Computed values

a 5-layer stack of BN in Ab Ca Ab Bc Ca stacking (sites lettered from the bottom, anions in capitals) was studied in rev-vdW-DF2 with spin-orbit coupling (remark: not checked against measurements), where its valence band maximum relative to the vacuum above (at 0.98 of the way from Γ to K) equals -5.669 eV, its share of the valence band maximum on layer 1 from the bottom equals 5 %, its share of the valence band maximum on layer 2 from the bottom equals 93 %, its share of the valence band maximum on layer 3 from the bottom equals 2 %, its share of the valence band maximum on layer 4 from the bottom equals 0.00 % and its share of the valence band maximum on layer 5 from the bottom equals 0.00 %. the reaction MoO2Cl2* + Si* → MoO2Cl* + SiCl* on Si-terminated Mo5Si3(110) was studied in harmonic transition-state theory on optB88-vdW//rev-vdW-DF2 (remark: the same calculation in rev-vdW-DF2 missed its lab check on barriers), where its log10 of the backward rate constant in s⁻¹ (300 °C, per site at unit coverages) equals 3.4. Within r2SCAN+rVV10, the reaction O-H* + Mo(C6H6)2 → O-Mo(C6H6)(C6H6·H)* on a-HfO₂ slab with 6.7 surface OH per nm² (1.19 nm² cell) (remark: not checked against measurements; a structure isn't fully relaxed; one patch of a glass that a learned potential made) is found to have a reaction energy (from the separated reactants to the adsorbed products) of -0.15 eV. Within r2SCAN ΔSCF on r2SCAN+rVV10 geometries, a C atom (in C7H18NSi, which has no bond to the surface; bonded to 2 H and 2 C; one of 2 alike) of reacted trimethyl(pyrrolidino)silane (turned into C7H18NSi (with H from the slab, with no bond to the surface)) on TiN(111) with a mixed O/OH termination (O:OH = 2:1) filling all sites of the next N layer (coverage 1.08 per nm²) (remark: not checked against measurements; an idealized termination; other products may be lower; the hole is probably overscreened in this small cell; a charge-transfer final state, so the main line may lie higher) is found to have a core-level C 1s binding-energy shift (relative to C bonded to 2 H and 2 C in gaseous SiMe3(NC4H8), after adding the adsorbate-free surface's work function) of -0.30 eV and a final-state (screening) part of the C 1s shift (relative to C bonded to 2 H and 2 C in gaseous SiMe3(NC4H8), after adding the adsorbate-free surface's work function) of -1.44 eV. Within B2GP-PLYP-D3(BJ)//ωB97X-D3(BJ), ion-pair production in the gas phase (e + InF₃(CO) → InF₂(CO)⁺ + F⁻ + e) (remark: not checked against measurements) is found to have a thermochemical threshold energy at 0 K of 9.46 eV. CH3CH(CH3)NCHCNC(CH2)CH2 adsorbed on Ni(111) was studied in r2SCAN+rVV10//rev-vdW-DF2 (remark: the same calculation in rev-vdW-DF2 missed its lab check; its magnetic state may differ from rev-vdW-DF2's), where its formation energy (against CH4(g), NH3(g) and H2(g)) equals 8.19 eV. Within DFT-PBEsol, Ta segregated to the coincidence interface between Mo(001) and TiN(001) (one solute atom per 0.79 nm², matched at 8:9 surface cells, rotated by 45°, TiN strained by -0.7% and -0.7%) (remark: not checked against measurements; an idealized interface, with no sites tried inside the TiN) is found to have a segregation energy from a substitutional site in bulk Mo (negative if bound) (most stable site) of -0.39 eV. vacancy-compensated Mg-doped wurtzite GaN (Mg on 6.25% of cation sites, vacancies on 2.08% of N sites) (stress-free, one quasi-random Ga45Mg3N47 cell, lowest unconstrained path found for polarization reversal in 48 formula units) was studied in HSE06 on r2SCAN+rVV10 geometries (remark: not checked against measurements), where its switching barrier equals 90.7 meV per formula unit.